Computed values

RuTi in Pm-3m, Ta migration by the vacancy mechanism, on Ti's site, paired with a vacancy of Ti by RPBE on r²SCAN geometries (remark: not checked against measurements; activation energies built on it missed their lab check) → activation energy for migration in three dimensions 3.19 eV, E_saddle,max (solute hops) − E_min (solute–vacancy pair) 3.19 eV
alpha-Al2O3 in R-3c, Re-for-Al substitution, charge +1, spin 3/2, about C3 symmetry, nucleus: Al with 6 O at 1.85 to 1.98 Å, 3.53 Å from the atom with the most spin, mean of 3 alike by PBEsol on HSE06 geometries → local spin population from Voronoi analysis 0.005 electrons